Formula, Space group, System, Method, Remark, Result, experiment
Sc3InGa2N6 (scandium indium gallium nitride), Cm, -, BLYP, -, directional harmonic mean hole mass ⟨1/mh*⟩⁻¹ 0.616 m0, -
Ag, R-3m, "(11-20) slab, d_slab = 8.6 Å", PBEsol, -, surface energy per unit area 1.19 J m⁻², Ag (Fm-3m): mean surface energy 1.12 J/m² (at the melting point)
HfNbCN, R3m, "neutral Nb vacancy (V(Nb)), 28-site supercell, all Δμ = 0 relative to the elemental phases", LAK, doubtful: it includes the strain energy of another functional's geometry, formation energy 2.57 eV, -
Pb2TeS, R-3m, "(11-20) surface, 6.7 Å film", PBE, -, vacuum work function 4.41 eV, -
In2AlAs3, I-4m2, "neutral In vacancy, 30-atom cell", r²SCAN, -, average outward breathing displacement of the defect's nearest neighbours -0.284 Å; maximum atomic displacement in the host lattice 0.393 Å, -
In5P3As2, R3m, "(11-20) slab, d_slab = 6.3 Å", PBEsol, -, surface energy per unit area 0.65 J m⁻², -
In4AlAs2Sb3, R3m, -, PET-OMat-S+D3(BJ) (machine-learned potential), without LO-TO splitting, ω_max(Γ) 314 cm^-1, -
Ti2BC, -, "(100) film, about 9 Å thick (on the ordered crystal's own axes), with Mn for the outermost Ti", r²SCAN, -, D(E) averaged from about 0.2 eV below to about 0.2 eV above EF 0.576 states/eV per atom, -
8H-ZnS, -, "Te-on-S substitution (Te(S)) (site 3 of 4), 1 of 24 replaced", PBE, -, lattice parameter a 3.870 Å; unit-cell edge length c 25.31 Å; average of the 4 shortest interatomic distances from the doping site 2.589 Å; change in average atomic volume 1.734 %, -
CdZn2S2Se, P3m1, -, PBE+D3(BJ), -, computed band gap Eg 0.71 eV, -
Cd2ZnTe3 (cadmium zinc telluride), Imm2, "(100) slab, d_slab = 4.5 Å", r2SCAN+D3(BJ), doubtful: it includes the strain energy of another functional's geometry, surface energy per unit area 0.33 J m⁻², -
Ag5Pb2O6 (silver lead oxide), P-31m, "neutral N in an interstitial position (N(i)), calculated in a cell of 26 atoms", r2SCAN+SOC, -, D(E) averaged from about 0.4 eV below to about 0.4 eV above EF 0.141 states/eV per atom, -
Nb2CN, P3m1, -, PBE, doubtful: it includes the strain energy of another functional's geometry, formation enthalpy -0.37 eV atom⁻¹, -
NiAg intermetallic, P-6m2, "(11-20) slab, d_slab = 6.8 Å", PET-OMat-S (machine-learned potential), -, surface energy per unit area 1.11 J m⁻², -
Ta3Nb3C2N4, Cm, -, MACE-MPA-0 (machine-learned potential), -, GH 153.4 GPa; modulus of elasticity (Hill average) 397.2 GPa; νH 0.294, -
delta-TiH2, -, "(111) slab, d_slab = 12.8 Å", PW91, -, D(E) averaged from about 0.2 eV below to about 0.2 eV above EF 0.722 states/eV per atom, -